Calculations on a (0 1 0) slab of monoclinic ordered NiGe0.5Si0.5 [P21/m] (6.8 Å thin film) with DFT-PBEsol yield an electronic density of states near the Fermi level (within about 0.2 eV) of 0.448 states/eV per atom.